Relaxed structures from a DFT study of an O vacancy near the interface of monoclinic HfO2(001) on amorphous SiO2

They can include metastable forms and reference structures, such as a clean host or a free molecule. Learned potentials proposed many of the starting structures, and made any amorphous part.

A reaction's end (H3Hf50NO177Si39), relaxed in r2SCAN:
270
Lattice="11.4649 0 0 0.1224 11.5557 0 0 0 26.6217" pbc="T T T"
O 10.479 1.812 0.118
O 0.479 4.072 0.075
O 2.865 8.629 0.096
O 7.907 8.812 0.087
O 3.428 11.318 0.087
O 1.138 6.731 0.193
O 6.18 4.157 0.317
O 2.773 2.299 0.52
O 9.581 5.324 0.453
O 0.575 9.306 0.517
O 7.443 0.217 0.649
Hf 5.665 11.387 0.703
O 5.423 7.001 0.77
Hf 3.514 6.77 0.983
Hf 9.975 9.008 0.962
Hf 0.77 2.227 1.231
Hf 7.78 4.474 1.264
Hf 9.115 0.769 1.413
Hf 4.741 3.189 1.403
Hf 2.398 10.093 1.55
Hf 0.109 5.584 1.575
Hf 6.809 7.97 1.669
O 1.183 0.307 1.776
O 8.31 2.666 1.823
O 3.615 4.883 1.766
O 5.846 9.708 1.892
O 10.605 7.342 1.987
O 5.476 1.439 2.382
O 10.127 10.676 2.401
O 7.738 6.158 2.469
O 0.906 3.771 2.551
O 3.283 8.352 2.575
O 10.812 1.739 2.749
O 8.6 8.664 2.716
O 6.293 4.007 2.838
O 1.676 6.271 2.795
O 3.862 10.964 2.769
O 3.544 2.846 3.242
O 10.297 5.1 3.204
O 8.146 0.55 3.303
O 1.246 9.733 3.276
O 5.886 7.573 3.503
Hf 7.143 2.282 3.703
Hf 2.615 4.611 3.697
Hf 9.481 6.968 3.707
Hf 0.334 11.552 3.661
Hf 4.837 9.343 3.751
Hf 3.975 1.045 4.036
Hf 1.77 7.927 4.13
Hf 8.666 10.29 4.101
Hf 10.858 3.348 4.158
Hf 6.314 5.681 4.18
O 1.937 0.78 4.412
O 8.855 3.034 4.511
O 4.317 5.386 4.478
O 6.652 10.03 4.457
O 11.222 7.553 4.551
O 5.867 1.305 5.048
O 10.55 10.543 5.05
O 1.311 3.628 5.107
O 8.22 5.923 5.118
O 3.649 8.24 5.163
O 11.151 1.465 5.344
O 4.371 10.719 5.348
O 6.602 3.772 5.398
O 2.058 6.073 5.405
O 8.946 8.382 5.368
O 3.598 2.035 5.917
O 1.363 8.964 5.921
O 8.283 11.285 5.938
O 10.499 4.384 5.957
O 5.956 6.58 6.062
Hf 1.594 1.732 6.292
Hf 10.85 8.616 6.34
Hf 6.28 10.957 6.303
Hf 8.482 4.05 6.353
Hf 3.925 6.352 6.378
Hf 9.908 0.409 6.716
Hf 5.322 2.74 6.727
Hf 3.11 9.648 6.747
Hf 0.778 5.056 6.789
Hf 7.702 7.341 6.79
O 2.144 11.442 7.046
O 8.975 2.232 7.133
O 4.367 4.525 7.14
O 6.712 9.114 7.097
O 11.314 6.848 7.222
O 10.888 10.269 7.648
O 6.218 1.042 7.667
O 1.663 3.346 7.722
O 8.582 5.648 7.77
O 4.01 7.951 7.771
O 4.784 10.518 7.936
O 0.107 1.285 7.958
O 7.024 3.622 8.004
O 2.448 5.917 8.032
O 9.354 8.192 8.026
O 8.837 0.082 8.527
O 2.014 9.298 8.508
O 4.292 2.429 8.561
O 11.166 4.703 8.626
O 6.68 7.034 8.691
Hf 7.92 1.87 8.912
Hf 5.676 8.806 8.946
Hf 1.103 11.114 8.889
Hf 3.331 4.208 8.976
Hf 10.238 6.513 9.064
Hf 4.711 0.592 9.301
Hf 0.173 2.888 9.383
Hf 7.117 5.203 9.439
Hf 9.391 9.828 9.358
Hf 2.507 7.554 9.452
O 2.716 0.252 9.688
O 7.4 9.545 9.719
O 9.648 2.437 9.871
O 5.109 4.892 9.858
O 0.536 7.116 9.901
O 11.272 10.127 10.208
O 6.602 0.84 10.261
O 2.046 3.166 10.323
O 8.981 5.378 10.398
O 4.443 7.73 10.398
O 7.345 3.291 10.549
O 5.144 10.23 10.514
O 0.476 0.994 10.56
O 2.841 5.599 10.617
O 9.693 7.929 10.717
O 4.335 1.596 11.106
O 2.125 8.856 11.098
O 8.98 10.957 11.139
O 11.268 3.859 11.262
O 6.731 6.117 11.525
Hf 2.328 1.214 11.562
Hf 9.228 3.622 11.597
Hf 4.727 5.922 11.62
Hf 7.068 10.468 11.602
Hf 0.128 8.267 11.69
Hf 6.145 2.197 11.811
Hf 10.762 11.54 11.84
Hf 3.863 9.472 11.908
Hf 1.583 4.582 12.024
Hf 8.43 7.041 12.373
O 7.523 8.761 12.365
O 3.029 11.142 12.379
O 5.029 3.855 12.482
O 1.478 6.872 12.523
O 11.009 9.838 12.713
O 9.653 1.657 12.803
O 7.223 0.67 12.885
O 2.573 2.898 12.899
O 4.005 7.731 13.02
O 7.626 3.073 13.07
O 9.366 4.953 13.078
O 10.514 7.082 13.137
O 5.464 10.524 13.079
O 0.714 0.666 13.16
O 3.3 5.401 13.246
Si 4.037 3.139 13.586
O 0.499 4.784 13.639
Si 2.709 6.886 13.57
O 4.782 1.611 13.679
Si 8.265 1.7 13.66
Si 10.616 5.6 13.904
Si 5.038 0.035 14.261
O 1.589 9.807 14.264
O 8.142 6.973 14.361
Si 0.849 11.288 14.472
O 2.232 7.363 15.042
O 4.053 3.697 15.065
O 3.951 10.98 15.105
O 10.797 11.065 15.052
O 8.222 1.644 15.283
O 6.168 0.188 15.393
O 10.437 5.423 15.497
Si 1.558 8.76 15.521
O 8.914 9.214 15.558
O 1.555 0.375 15.732
Si 8.274 7.716 15.77
O 11.466 8.654 15.928
Si 10.33 9.829 16.006
Si 6.919 1.322 16.248
Si 2.908 11.036 16.321
O 6.811 7.801 16.427
O 6.013 2.655 16.472
Si 4.644 3.526 16.552
O 2.414 9.521 16.677
Si 10.354 5.919 17.022
O 9.173 7.018 16.961
O 4.891 4.997 17.144
O 3.467 2.801 17.38
O 0.321 6.537 17.489
O 10.257 10.386 17.508
O 3.403 0.173 17.63
O 4.584 7.656 17.633
O 7.238 0.718 17.711
Si 6.096 8.266 17.784
O 6.326 9.856 17.869
O 10.049 4.73 18.12
Si 4.325 6.12 18.191
O 2.727 5.924 18.346
Si 3.074 1.587 18.35
O 1.508 1.643 18.717
Si 7.034 11.028 18.726
Si 1.26 6.405 18.8
Si 10.061 10.609 19.084
O 6.653 7.631 19.189
O 8.465 10.643 19.395
O 10.687 0.424 19.498
O 4.027 1.709 19.638
Si 10.648 4.442 19.621
O 1.384 7.804 19.578
O 0.514 5.35 19.773
Si 0.364 1.5 19.863
O 11.062 2.915 19.933
Si 5.907 6.341 19.885
O 10.765 9.407 19.913
O 5.945 11.335 19.881
H 2.173 3.804 20.088
O 7.081 5.259 20.213
Si 0.752 8.963 20.48
O 1.807 10.202 20.452
Si 4.83 0.766 20.675
N 2.746 4.178 20.829
O 9.605 4.871 20.77
O 1.148 1.061 21.239
H 3.228 3.405 21.261
O 5.21 6.697 21.326
Si 8.146 5 21.413
O 5.842 1.688 21.516
H 2.105 4.558 21.515
O 3.656 0.042 21.564
Si 2.172 11.294 21.604
O 0.589 8.496 22.03
O 7.722 3.588 22.143
O 5.187 4.117 22.103
Si 6.253 2.95 22.415
Si 4.928 5.66 22.53
O 8.131 6.255 22.47
O 1.693 10.643 23.034
O 3.467 5.78 23.155
Si 0.741 9.343 23.401
O 5.928 5.937 23.775
O 6.102 2.391 23.937
Si 7.351 6.659 23.853
O 10.75 9.792 23.926
O 7.097 8.215 24.19
O 10.128 0.681 24.324
O 11.151 2.991 24.437
O 1.743 4.513 24.426
O 8.258 10.432 24.504
O 3.541 1.433 24.603
Si 3.221 5.112 24.614
O 1.331 8.42 24.591
O 10.78 5.542 24.739
Si 9.796 10.749 24.794
Si 4.841 2.399 24.929
O 4.219 3.879 24.969
Si 0.316 4.336 25.081
O 8.188 6.044 25.097
Si 11.066 1.604 25.213
Si 7.249 9.418 25.279
O 1.117 1.092 25.661
Si 9.676 6.236 25.698
O 5.919 10.2 25.72
O 3.407 6.176 25.753
Si 2.749 1.098 25.982
O 10.124 7.743 25.974
Si 1.363 8.214 26.189
O 5.228 1.81 26.405
O 9.965 10.748 26.413

A reaction's end (H3Hf50NO177Si39), relaxed in r2SCAN:
270
Lattice="11.4649 0 0 0.1224 11.5557 0 0 0 26.6217" pbc="T T T"
O 0.594 4.077 0.046
O 10.533 1.836 0.096
O 2.913 8.642 0.088
O 7.972 8.836 0.12
O 3.487 11.317 0.084
O 1.216 6.726 0.214
O 6.153 4.159 0.29
O 2.813 2.292 0.495
O 0.616 9.307 0.511
O 7.485 0.259 0.604
O 9.704 5.272 0.566
Hf 5.714 11.401 0.662
O 5.489 7.008 0.765
Hf 3.575 6.776 0.952
Hf 10.022 9.016 0.98
Hf 0.814 2.236 1.22
Hf 7.766 4.505 1.22
Hf 9.15 0.798 1.396
Hf 4.739 3.186 1.371
Hf 2.435 10.1 1.548
Hf 0.167 5.58 1.591
O 3.627 4.896 1.749
Hf 6.848 7.997 1.684
O 1.22 0.317 1.773
O 8.328 2.702 1.792
O 5.873 9.737 1.883
O 10.664 7.358 2.008
O 5.492 1.449 2.348
O 10.152 10.698 2.396
O 0.936 3.773 2.544
O 7.776 6.17 2.457
O 3.313 8.358 2.565
O 10.838 1.753 2.737
O 8.641 8.677 2.725
O 6.317 4.032 2.812
O 1.705 6.277 2.831
O 3.871 10.97 2.785
O 3.561 2.855 3.225
O 8.162 0.571 3.274
O 10.367 5.129 3.253
O 1.267 9.742 3.268
O 5.917 7.592 3.503
Hf 0.234 0.008 3.653
Hf 7.162 2.306 3.677
Hf 2.643 4.622 3.701
Hf 9.52 6.977 3.713
Hf 4.856 9.36 3.748
Hf 3.991 1.06 4.026
Hf 1.792 7.941 4.13
Hf 8.687 10.315 4.094
Hf 10.878 3.359 4.158
Hf 6.34 5.694 4.171
O 1.953 0.797 4.411
O 8.87 3.047 4.504
O 4.341 5.404 4.471
O 6.673 10.05 4.45
O 11.246 7.57 4.569
O 5.883 1.33 5.027
O 10.566 10.563 5.045
O 1.327 3.647 5.104
O 8.241 5.939 5.119
O 3.664 8.261 5.156
O 11.167 1.479 5.344
O 4.39 10.736 5.349
O 6.615 3.794 5.385
O 2.079 6.088 5.422
O 8.964 8.4 5.372
O 3.61 2.054 5.905
O 1.378 8.986 5.921
O 8.296 11.315 5.924
O 10.513 4.385 5.971
O 5.973 6.595 6.056
Hf 1.607 1.75 6.291
Hf 10.863 8.636 6.343
Hf 6.295 10.976 6.295
Hf 8.492 4.067 6.351
Hf 3.942 6.369 6.378
Hf 9.917 0.432 6.714
Hf 5.33 2.763 6.716
Hf 3.118 9.669 6.742
Hf 0.786 5.076 6.79
Hf 7.714 7.36 6.787
O 2.148 11.461 7.047
O 8.984 2.252 7.14
O 4.367 4.541 7.134
O 6.719 9.134 7.09
O 11.325 6.869 7.236
O 10.89 10.292 7.647
O 6.22 1.062 7.657
O 1.66 3.365 7.718
O 8.588 5.662 7.78
O 4.01 7.971 7.759
O 4.789 10.537 7.933
O 0.109 1.305 7.965
O 7.024 3.638 7.998
O 2.453 5.933 8.044
O 9.358 8.211 8.029
O 8.832 0.101 8.521
O 4.284 2.445 8.544
O 2.014 9.317 8.509
O 11.163 4.723 8.638
O 6.679 7.052 8.683
Hf 7.918 1.889 8.913
Hf 5.671 8.823 8.937
Hf 1.096 11.13 8.889
Hf 3.32 4.221 8.977
Hf 10.238 6.533 9.069
Hf 4.704 0.613 9.286
Hf 0.162 2.908 9.387
Hf 7.106 5.222 9.438
Hf 2.494 7.571 9.449
Hf 9.384 9.849 9.357
O 2.707 0.275 9.68
O 7.39 9.566 9.715
O 5.094 4.907 9.843
O 9.639 2.45 9.892
O 0.53 7.123 9.923
O 11.26 10.154 10.21
O 6.587 0.862 10.256
O 2.025 3.191 10.318
O 8.97 5.415 10.437
O 4.426 7.752 10.374
O 7.336 3.313 10.548
O 5.133 10.249 10.51
O 0.465 1.014 10.57
O 2.825 5.614 10.638
O 9.693 7.954 10.708
O 4.313 1.629 11.083
O 2.106 8.865 11.107
O 8.957 10.988 11.135
O 11.252 3.877 11.286
Hf 2.316 1.238 11.549
O 6.707 6.129 11.481
Hf 9.213 3.638 11.624
Hf 4.704 5.936 11.612
Hf 7.054 10.482 11.602
Hf 0.109 8.282 11.709
Hf 10.614 0.011 11.841
Hf 6.121 2.219 11.8
Hf 3.847 9.494 11.892
Hf 1.542 4.615 12.051
Hf 8.408 7.032 12.319
O 7.528 8.772 12.343
O 2.997 11.161 12.363
O 5 3.879 12.478
O 1.458 6.897 12.561
O 10.97 9.856 12.709
O 9.607 1.673 12.837
O 7.183 0.691 12.897
O 2.53 2.921 12.885
O 4.02 7.725 12.967
O 7.579 3.1 13.071
O 9.378 4.918 13.137
O 5.441 10.538 13.081
O 0.639 0.659 13.195
O 10.461 7.087 13.162
O 3.29 5.409 13.261
O 4.739 1.633 13.632
Si 3.995 3.16 13.567
Si 2.727 6.905 13.56
Si 8.209 1.732 13.681
O 0.489 4.827 13.699
Si 10.591 5.621 13.973
Si 4.982 0.07 14.237
O 7.96 6.871 14.256
O 1.562 9.814 14.255
Si 0.766 11.261 14.492
O 2.346 7.421 15.038
O 3.868 11.02 15.045
O 3.967 3.643 15.07
O 10.738 10.933 15.103
O 8.122 1.71 15.308
O 6.058 0.277 15.412
Si 1.595 8.775 15.513
O 10.424 5.506 15.59
O 8.933 8.945 15.581
O 1.467 0.395 15.735
Si 8.03 7.577 15.681
O 11.519 8.535 15.9
Si 10.318 9.639 16.011
O 6.536 7.918 16.174
Si 6.818 1.394 16.281
Si 2.863 11.104 16.292
O 5.933 2.754 16.558
Si 4.537 3.61 16.569
O 2.377 9.594 16.683
O 8.595 6.64 16.906
O 4.601 5.167 17.029
Si 9.972 5.835 17.116
O 3.445 0.274 17.542
O 3.397 2.925 17.477
O 4.335 7.801 17.457
O 10.214 10.152 17.525
O 2.147 6.263 17.577
Si 5.909 8.224 17.623
O 7.145 0.702 17.705
Si 3.752 6.331 17.788
O 11.052 6.821 17.823
O 6.275 9.773 17.894
O 9.899 4.588 18.2
Si 3.06 1.623 18.358
Si 0.926 6.473 18.634
O 1.494 1.552 18.692
Si 6.977 10.982 18.701
O 6.427 7.344 18.867
Si 10.018 10.497 19.075
H 5.952 4.752 19.305
O 10.684 0.308 19.413
O 8.42 10.602 19.358
O 0.654 5.127 19.496
N 4.026 6.106 19.484
Si 10.701 4.323 19.63
O 1.301 7.684 19.631
O 4.001 1.73 19.655
Si 0.346 1.382 19.822
H 3.729 5.205 19.848
O 11.029 2.777 19.905
Si 6.176 6.092 19.883
O 5.893 11.306 19.854
H 3.586 6.826 20.049
O 10.716 9.347 19.986
O 7.734 5.79 20.347
Si 0.71 8.891 20.518
O 1.815 10.089 20.456
Si 4.823 0.767 20.663
O 9.943 4.788 20.988
O 1.121 0.951 21.203
O 5.592 6.6 21.374
O 3.655 0.012 21.537
O 5.887 1.668 21.47
Si 8.462 5.08 21.568
Si 2.182 11.219 21.582
O 7.726 3.661 22.04
O 5.153 4.088 21.994
O 0.582 8.436 22.07
Si 6.279 2.971 22.329
Si 5.109 5.622 22.542
O 8.474 6.122 22.838
O 1.735 10.583 23.026
O 3.626 5.853 23.099
Si 0.771 9.305 23.422
O 6.093 5.736 23.822
O 6.113 2.446 23.869
Si 7.461 6.537 24.043
O 10.803 9.791 23.961
O 10.155 0.688 24.328
O 1.742 4.715 24.337
O 7.146 8.101 24.291
O 11.306 2.968 24.407
Si 3.266 5.181 24.542
O 8.309 10.373 24.49
O 3.568 1.417 24.569
O 1.367 8.377 24.6
O 10.726 5.471 24.778
Si 9.831 10.751 24.802
Si 4.853 2.418 24.87
O 4.173 3.876 24.891
Si 0.381 4.351 25.059
Si 11.133 1.595 25.197
Si 7.304 9.378 25.296
O 8.148 5.981 25.421
O 1.163 1.038 25.656
O 3.501 6.209 25.709
O 5.974 10.173 25.709
Si 9.718 6.184 25.814
Si 2.797 1.083 25.961
O 10.163 7.701 26.017
Si 1.413 8.209 26.201
O 5.252 1.823 26.346
O 9.999 10.759 26.42

A reaction's end (H3Hf50NO177Si39), relaxed in r2SCAN:
270
Lattice="11.4649 0 0 0.1224 11.5557 0 0 0 26.6217" pbc="T T T"
O 10.462 1.817 0.109
O 0.462 4.075 0.065
O 2.857 8.64 0.094
O 7.897 8.82 0.088
O 3.418 11.322 0.083
O 1.139 6.729 0.196
O 6.156 4.165 0.31
O 2.749 2.299 0.517
O 9.571 5.324 0.471
O 0.564 9.305 0.513
O 7.43 0.234 0.636
Hf 5.651 11.4 0.699
O 5.43 7.004 0.755
Hf 3.521 6.779 0.959
Hf 9.967 9.011 0.961
Hf 0.753 2.231 1.224
Hf 7.758 4.481 1.258
Hf 9.102 0.774 1.407
Hf 4.721 3.196 1.398
Hf 2.387 10.098 1.548
Hf 0.101 5.585 1.574
Hf 6.803 7.977 1.671
O 1.169 0.31 1.77
O 8.296 2.673 1.817
O 3.597 4.895 1.75
O 5.837 9.716 1.884
O 10.599 7.346 1.986
O 5.463 1.444 2.374
O 10.116 10.681 2.396
O 0.897 3.772 2.545
O 7.729 6.161 2.47
O 3.276 8.352 2.567
O 10.799 1.743 2.745
O 8.593 8.666 2.714
O 6.28 4.013 2.832
O 1.657 6.272 2.804
O 3.852 10.969 2.763
O 3.536 2.855 3.236
O 10.294 5.105 3.209
O 8.133 0.553 3.294
O 1.239 9.737 3.274
O 5.875 7.577 3.497
Hf 0.203 0.002 3.656
Hf 7.135 2.289 3.695
Hf 2.606 4.619 3.694
Hf 9.477 6.97 3.706
Hf 4.828 9.348 3.745
Hf 3.967 1.052 4.029
Hf 1.764 7.929 4.126
Hf 8.66 10.295 4.097
Hf 10.852 3.352 4.155
Hf 6.309 5.686 4.176
O 1.93 0.786 4.405
O 8.849 3.037 4.506
O 4.311 5.391 4.472
O 6.646 10.03 4.452
O 11.216 7.556 4.551
O 5.86 1.31 5.04
O 10.544 10.547 5.045
O 1.306 3.633 5.102
O 8.216 5.926 5.117
O 3.643 8.245 5.157
O 11.146 1.468 5.34
O 4.365 10.724 5.341
O 6.597 3.777 5.39
O 2.055 6.077 5.405
O 8.942 8.386 5.369
O 3.593 2.04 5.911
O 1.359 8.967 5.918
O 8.278 11.291 5.931
O 10.496 4.385 5.956
O 5.953 6.587 6.056
Hf 1.59 1.735 6.288
Hf 8.478 4.053 6.348
Hf 10.847 8.617 6.339
Hf 6.276 10.961 6.295
Hf 3.922 6.355 6.374
Hf 9.905 0.411 6.711
Hf 5.318 2.744 6.72
Hf 3.106 9.65 6.741
Hf 0.774 5.059 6.787
Hf 7.701 7.342 6.789
O 2.14 11.444 7.04
O 8.973 2.232 7.126
O 4.366 4.53 7.135
O 6.716 9.12 7.095
O 11.315 6.851 7.224
O 10.886 10.272 7.644
O 6.216 1.046 7.657
O 1.663 3.348 7.718
O 8.583 5.65 7.769
O 4.009 7.954 7.765
O 4.783 10.521 7.926
O 0.105 1.288 7.955
O 7.024 3.627 7.995
O 2.448 5.919 8.031
O 9.355 8.191 8.031
O 8.834 0.081 8.524
O 2.014 9.3 8.505
O 4.292 2.434 8.554
O 11.165 4.705 8.623
O 6.678 7.034 8.686
Hf 7.922 1.873 8.905
Hf 5.677 8.808 8.938
Hf 1.102 11.116 8.884
Hf 3.333 4.212 8.973
Hf 10.24 6.514 9.068
Hf 4.712 0.593 9.289
Hf 0.176 2.891 9.379
Hf 7.122 5.205 9.433
Hf 2.507 7.554 9.448
Hf 9.395 9.83 9.357
O 2.716 0.255 9.679
O 7.405 9.531 9.726
O 9.65 2.443 9.864
O 5.115 4.899 9.853
O 0.539 7.11 9.905
O 6.602 0.839 10.246
O 11.275 10.127 10.204
O 2.049 3.169 10.319
O 8.984 5.375 10.396
O 4.445 7.734 10.39
O 7.346 3.294 10.534
O 5.146 10.23 10.5
O 0.478 0.995 10.559
O 2.847 5.602 10.618
O 9.699 7.918 10.733
O 4.335 1.599 11.093
O 2.124 8.847 11.098
O 8.987 10.951 11.139
O 11.273 3.868 11.258
O 6.742 6.126 11.537
Hf 2.332 1.216 11.556
Hf 9.234 3.632 11.589
Hf 4.737 5.925 11.619
Hf 7.074 10.46 11.596
Hf 0.133 8.252 11.7
Hf 6.146 2.198 11.792
Hf 10.773 11.531 11.839
Hf 3.865 9.468 11.893
Hf 1.587 4.584 12.024
Hf 8.439 7.045 12.406
O 7.541 8.768 12.392
O 3.031 11.139 12.365
O 5.036 3.859 12.47
O 1.489 6.867 12.537
O 11.023 9.829 12.713
O 9.664 1.656 12.781
O 7.228 0.673 12.855
O 2.579 2.901 12.893
O 7.632 3.074 13.047
O 4.018 7.727 13.01
O 9.381 4.939 13.098
O 5.456 10.519 13.055
O 0.723 0.658 13.163
O 3.315 5.396 13.25
O 10.526 7.07 13.161
Si 8.273 1.699 13.628
Si 4.044 3.148 13.576
O 0.513 4.774 13.646
Si 2.728 6.882 13.574
O 4.786 1.615 13.655
Si 10.629 5.584 13.929
Si 5.031 0.038 14.228
O 1.609 9.8 14.271
O 8.178 6.964 14.402
Si 0.866 11.281 14.476
O 4.073 3.688 15.063
O 2.272 7.363 15.052
O 3.952 11.009 15.098
O 10.816 11.043 15.052
O 8.236 1.647 15.247
O 6.19 0.17 15.325
O 10.48 5.394 15.532
Si 1.6 8.761 15.534
O 8.96 9.193 15.607
O 1.559 0.373 15.741
Si 8.331 7.694 15.819
O 11.514 8.642 15.964
Si 10.376 9.82 16.032
Si 6.934 1.288 16.196
Si 2.927 11.054 16.33
O 6.02 2.611 16.47
Si 4.664 3.507 16.548
O 6.874 7.781 16.488
O 2.462 9.529 16.681
O 9.25 6.995 17.001
O 4.939 4.977 17.14
Si 10.426 5.886 17.065
O 3.478 2.815 17.389
O 0.419 6.458 17.527
O 10.331 10.407 17.521
O 3.422 0.198 17.636
O 7.299 0.634 17.606
O 4.628 7.638 17.652
Si 6.131 8.287 17.814
O 6.327 9.872 17.893
O 10.113 4.724 18.198
Si 4.406 6.099 18.201
Si 3.083 1.606 18.368
O 2.829 5.86 18.487
O 1.512 1.637 18.721
Si 7.075 11.056 18.729
Si 1.334 6.341 18.862
H 8.844 2.029 18.986
Si 10.091 10.587 19.097
O 6.69 7.672 19.229
O 8.494 10.589 19.375
O 10.713 0.401 19.542
H 7.56 2.888 19.482
O 1.418 7.76 19.608
O 4.019 1.743 19.667
N 8.133 2.081 19.702
Si 10.715 4.421 19.701
O 0.622 5.272 19.846
Si 0.402 1.476 19.893
Si 5.973 6.364 19.9
O 10.795 9.372 19.907
O 5.963 11.379 19.858
O 11.09 2.883 20.008
O 7.163 5.305 20.238
Si 0.778 8.932 20.488
O 1.831 10.172 20.457
H 8.607 2.272 20.574
Si 4.844 0.782 20.677
O 9.668 4.865 20.854
O 1.198 1.036 21.255
O 5.222 6.705 21.318
Si 8.194 5.035 21.466
O 3.691 0.005 21.55
O 5.824 1.687 21.566
Si 2.212 11.261 21.608
O 5.11 4.126 22
O 0.595 8.479 22.039
O 7.673 3.651 22.193
Si 6.196 2.991 22.409
Si 4.92 5.658 22.509
O 8.171 6.289 22.519
O 1.726 10.615 23.038
O 3.455 5.79 23.116
Si 0.752 9.333 23.403
O 5.941 5.873 23.746
O 6.055 2.478 23.944
Si 7.334 6.652 23.881
O 10.767 9.803 23.925
O 7.034 8.198 24.214
O 10.103 0.683 24.321
O 11.157 2.985 24.425
O 1.698 4.587 24.411
O 8.26 10.397 24.487
O 3.514 1.445 24.598
Si 3.186 5.152 24.588
O 1.325 8.402 24.594
O 10.719 5.525 24.735
Si 9.79 10.743 24.787
Si 4.795 2.432 24.931
O 4.151 3.902 24.977
Si 0.287 4.344 25.072
O 8.143 6.047 25.148
Si 11.052 1.601 25.205
Si 7.232 9.416 25.281
O 1.098 1.078 25.658
O 3.409 6.228 25.712
Si 9.648 6.233 25.715
O 5.912 10.217 25.715
Si 2.73 1.097 25.978
O 10.108 7.738 25.976
Si 1.359 8.213 26.192
O 5.199 1.826 26.398
O 9.953 10.748 26.407
